Calculated properties

r2SCAN+rVV10 run on monoclinic NpCr₂Tl₃Se₆ in C2/m finished: electrons per atom (filled shells, Tl 6s) = 1.8, band centre from the Fermi level (filled shells, Tl 6s) = -5.48 eV, electrons per atom (filled shells, Tl 6p) = 1.0, electrons per atom (filled shells, Cr 3d) = 4.7, band centre from the Fermi level (filled shells, Cr 3d) = -2.65 eV, electrons per atom (filled shells, Np 6d) = 2.1
r2SCAN run on Ag2Al in P21/m finished: electrons per atom (filled shells, Ag 4d) = 9.8, band centre from the Fermi level (filled shells, Ag 4d) = -5.43 eV, electrons per atom (filled shells, Al 3p) = 2.5, band centre from the Fermi level (filled shells, Al 3p) = -3.84 eV
r2SCAN run on Hf2NbVGe2 in Immm finished: electrons per atom (filled shells, Ge 4s) = 1.3, band centre from the Fermi level (filled shells, Ge 4s) = -9.37 eV, electrons per atom (filled shells, Ge 4p) = 3.1, band centre from the Fermi level (filled shells, Ge 4p) = -3.25 eV
r2SCAN run on rhombohedral ZnP₂N₄ in R3̄ finished: electrons per atom (filled shells, Zn 3d) = 9.9, band centre from the valence band top (filled shells, Zn 3d) = -5.35 eV, electrons per atom (filled shells, P 3p) = 1.4, band centre from the valence band top (filled shells, P 3p) = -7.23 eV, electrons per atom (filled shells, N 2p) = 4.5, band centre from the valence band top (filled shells, N 2p) = -3.87 eV
r2SCAN run on LiNb4O6 in Pmmm finished: electrons per atom (filled shells, Nb 4d) = 3.3, band centre from the Fermi level (filled shells, Nb 4d) = -3.72 eV, electrons per atom (filled shells, O 2p) = 4.9, band centre from the Fermi level (filled shells, O 2p) = -5.50 eV
r2SCAN run on La2IrSn8 in P4/mmm finished: electrons per atom (filled shells, Sn 5s) = 1.5, band centre from the Fermi level (filled shells, Sn 5s) = -7.33 eV, electrons per atom (filled shells, Sn 5p) = 2.4, band centre from the Fermi level (filled shells, Sn 5p) = -3.24 eV
r2SCAN run on tetragonal Mg₂CaSbN in P4/mmm finished: electrons per atom (filled shells, Sb 5s) = 1.8, band centre from the valence band top (filled shells, Sb 5s) = -9.20 eV, electrons per atom (filled shells, Sb 5p) = 4.9, band centre from the valence band top (filled shells, Sb 5p) = -2.19 eV, electrons per atom (filled shells, N 2p) = 5.0, band centre from the valence band top (filled shells, N 2p) = -2.64 eV
r2SCAN run on tetragonal In₈RhCa₂ in P4/mmm finished: electrons per atom (filled shells, Rh 4d) = 8.5, band centre from the Fermi level (filled shells, Rh 4d) = -2.40 eV, electrons per atom (filled shells, In 5s) = 1.2, band centre from the Fermi level (filled shells, In 5s) = -5.39 eV, electrons per atom (filled shells, In 5p) = 2.1, band centre from the Fermi level (filled shells, In 5p) = -2.94 eV
r2SCAN run on triclinic Al₂MgCa₂Si₃O₁₂ in P1̄ finished: electrons per atom (filled shells, Al 3p) = 0.7, band centre from the valence band top (filled shells, Al 3p) = -3.61 eV, electrons per atom (filled shells, Si 3p) = 0.9, band centre from the valence band top (filled shells, Si 3p) = -4.37 eV, electrons per atom (filled shells, O 2p) = 5.2, band centre from the valence band top (filled shells, O 2p) = -2.50 eV
r2SCAN+rVV10 run on monoclinic ordered Cs₀.₅Rb₀.₅NH₂ in Pm finished: electrons per atom (filled shells, H 1s) = 0.5, band centre from the valence band top (filled shells, H 1s) = -5.65 eV
r2SCAN+U run on monoclinic WCaSbO₆ in C2/c finished: electrons per atom (filled shells, O 2p) = 5.0, band centre from the valence band top (filled shells, O 2p) = -4.18 eV
r2SCAN run on hexagonal Ga₉Ir₂Ca in P6/mmm finished: electrons per atom (filled shells, Ir 5d) = 8.0, band centre from the Fermi level (filled shells, Ir 5d) = -4.02 eV, electrons per atom (filled shells, Ga 4s) = 1.1, band centre from the Fermi level (filled shells, Ga 4s) = -6.97 eV, electrons per atom (filled shells, Ga 4p) = 2.1, band centre from the Fermi level (filled shells, Ga 4p) = -4.20 eV
r2SCAN+rVV10 run on orthorhombic CdPbOF₂ in Cmcm finished: electrons per atom (filled shells, O 2p) = 5.1, band centre from the valence band top (filled shells, O 2p) = -2.04 eV, electrons per atom (filled shells, F 2p) = 5.7, band centre from the valence band top (filled shells, F 2p) = -3.73 eV
r2SCAN+rVV10 run on rhombohedral ordered FrI₀.₅Br₀.₅ in R3̄m finished: electrons per atom (filled shells, I 5p) = 5.7, band centre from the valence band top (filled shells, I 5p) = -0.18 eV, electrons per atom (filled shells, Br 4p) = 5.8, band centre from the valence band top (filled shells, Br 4p) = -0.74 eV
r2SCAN run on monoclinic CuPdNiLa₂ in P2₁/m finished: electrons per atom (filled shells, La 5d) = 2.3, band centre from the Fermi level (filled shells, La 5d) = -2.19 eV, electrons per atom (filled shells, La 4f) = 0.2, band centre from the Fermi level (filled shells, La 4f) = -1.94 eV, electrons per atom (filled shells, Ni 3d) = 8.9, band centre from the Fermi level (filled shells, Ni 3d) = -1.87 eV
r2SCAN run on monoclinic TaLi₅O₅ in C2/c finished: electrons per atom (filled shells, Ta 5d) = 2.5, band centre from the valence band top (filled shells, Ta 5d) = -3.24 eV, electrons per atom (filled shells, O 2p) = 5.2, band centre from the valence band top (filled shells, O 2p) = -1.81 eV